Formula & System & Theory & Remark & Initial-state Zn 1s binding energy relative to the average for zinc in the defect-free film [eV] & Initial-state Zn 1s core-level shift (CLS) from the same atom's binding energy in the pristine structure [eV] \\
\hline
amorphous InGaZnO$_4$ & Zn atom (bonded to 4 O; 3.37 Å from the defect) at interstitial H (charge -1; as a hydroxyl; nearest metals In at 2.6 Å, Zn at 2.6 Å, Ga at 2.7 Å, In at 2.7 Å and In at 2.7 Å) & r2SCAN & not checked against measurements; a learned potential made the glass; metals trap two of the electrons, and in HSE06 such forms are almost never as stable as charge +1; without the cell's charged background, about 0.2 eV higher per unit of positive charge; with the core hole its sign may differ & 0.40 & -0.09 \\